r2SCAN on r2SCAN+rVV10 geometries predicts that a surface Ir atom (bonded to 9 Ir, and to N of the adsorbate; 1.1 Å below the adsorbate-free surface's top heavy atom) beside reacted SiH(NMe2)3 (rearranged) on Ir(111) with one fcc-bound O atom per four top-layer Ir atoms (2×2 periodicity) (coverage = 0.98/nm2) (remark: other products may be lower) has a Bader charge on Ir in the ground state of 0.09 e and a Q_Bader of Ir (final state, incl. core-hole charge) of -0.07 e.